Simulation summary

When the gas-phase reaction Ag(hfac)(C2H4) → Ag(hfac) + C2H4 (hfac: hexafluoroacetylacetonato) is calculated with ωB97M(2)//PBE0-D3(BJ) (remark: not checked against measurements), the bond dissociation enthalpy (BDE) at 298 K is 116.7 kJ/mol.
We ran r²SCAN+rVV10 on the etch step (*C)3SiF + HF(g) → (*C)2SiF2 + *CH (HF breaking the Si-C back bond) on 4H-SiC(0001) with a monolayer of F (one on each outermost Si atom) (0.98 nm² cell) (remark: on the hexagonally stacked one of this polytype's two terraces; charges from the smooth valence density) and found that its net charge of the gas-derived atoms at the transition state from Bader analysis is -0.21 e and its q_Bader summed over the atoms from the gas (adsorbed product state) is -0.96 e.
We ran DFT (r2SCAN) on O on P's site in zinc-blende GaP [F-43m] (net spin 1 μB at charge 0 and 0 μB at charge -1) (remark: such values missed their lab check) and found that its lattice relaxation energy in charge state 0, starting from the relaxed structure of charge state -1 is 0.95 eV and its lattice relaxation energy in charge state -1, starting from the relaxed structure of charge state 0 is 0.40 eV.
When the reaction CCHC* → CHC* + C* on Ru(10-15) is calculated with rev-vdW-DF2 (remark: not checked against measurements), the reaction energy for separately adsorbed reactants and products is -0.75 eV.
When an N atom (in C11H24HfN3; bonded to H, 2 C and Hf) of reacted HfCp(NMe2)3 (turned into C11H24HfN3 (with H from the slab, on O)) on TiO2(001) (anatase, hydroxylated, terminal OH at 4.7 nm⁻²) (coverage 0.78 per nm²) is calculated with PBEsol ΔSCF on r²SCAN+rVV10 geometries (remark: its lab check passed, but had no case like this; the real surface's full reconstruction is left out; other products may be lower), the binding energy Eb of the nitrogen 1s level with respect to the vacuum level of the surface without adsorbates (calibrated to one measured line) is 405.10 eV.
We ran DFT (r2SCAN) on an O atom (neighbours In at 2.08 Å (which has 6 O), In at 2.15 Å (4 O), In at 2.15 Å (5 O), In at 2.57 Å (5 O); 3.49 Å from the defect) at an O vacancy (charge 0; the missing O was bonded to 4 In; nearest metals In at 1.9 Å, In at 2.2 Å, In at 2.6 Å, In at 2.7 Å and Zn at 3.2 Å) in a-In–Ga–Zn–O with cation ratio In:Ga:Zn = 2:1:1 (remark: not checked against measurements; a learned potential made the glass; with the core hole its sign may differ) and found that its ΔEB(O 1s, initial state) with respect to the pristine-film O average is 0.17 eV and its initial-state O 1s core-level binding energy shift relative to the same atom in the defect-free structure is 0.43 eV.
We ran RPBE-D3//r²SCAN+rVV10 on HF adsorbed on hydroxylated m-HfO2(001), 7.6 bridging OH nm⁻² (coverage 0.95 per nm², intact) (remark: not checked against measurements; at best metastable, as a reacted form is lower in r2SCAN+rVV10) and found that its electronic adsorption energy ΔE_ads, exothermic negative is -0.55 eV.
When atomic B adsorbed on Si-terminated MnP-type RhSi(011) (axes b < a < c) is calculated with rev-vdW-DF2 (remark: this method missed its lab check), the formation energy referenced to gas-phase BH3 and H2 is 0.12 eV.